Simulation summary

PBE+D3(BJ) run on Ta₂N₂PF (space group Pc) finished: average distance from the F site to the atoms in its nearest-neighbour shell = 2.122 angstrom
PBE+D3(BJ) run on HfZrCl₄F₄ (space group P2) finished: average distance from the F site to the atoms in its nearest-neighbour shell = 2.052 angstrom